Calculations on the (001) surface of Be2Si2As3P [C2] with r2SCAN meta-GGA yield a surface energy of 1.1 J/m2.

Calculations on the (10-11) surface of ScMgAl2 [P3m1] with r²SCAN+rVV10 yield a surface energy of 1.3 J/m2.

Calculations on trigonal RbErHgCl6 [P312] with HSE06, on the structure from r²SCAN+rVV10 yield a HSE06 electronic dielectric constant of 2.74.

Calculations on a (111)-oriented monoclinic Zr4O5N2 surface [Cc] with r2SCAN meta-GGA yield a surface energy of 1.2 J/m2.